PET-OMAD-S (machine-learned potential) gives MgCd2ZnS4 [P3m1] (+1.5% biaxial strain in the (0001) plane) an E_strain of 3.187 meV atom⁻¹ and a mean in-plane normal stress in the tension-positive convention of 1.481 GPa.